formula  space group  theory  remark  result
ZrMnRu4Ga4  P4/mmm  r2SCAN meta-GGA  -  formation energy from the elements -0.42 eV per atom
NbPdS3  Pmma  r²SCAN+rVV10  the magnetic order is undecided  maximum atomic magnetic moment μ_max 0.14 μB; Js 0.02 T; Fermi-level spin polarization magnitude 33 %; E(lowest non-FM order) − E(FM) 1 meV per magnetic atom
ScNi2Pd4  P21/m  r2SCAN meta-GGA  -  bulk elastic modulus 170 GPa
Ti5VNi4  P4/m  r2SCAN meta-GGA  -  bulk elastic modulus 154 GPa